LaNiSi (P-6m2, hexagonal) by r2SCAN → ε″ (interband, 0.5 eV) 30, ε″ (interband, 0.75 eV) 79, ε″ (interband, 1 eV) 33, ε″ (interband, 1.25 eV) 24, ε″ (interband, 1.5 eV) 19, ε″ (interband, 2 eV) 11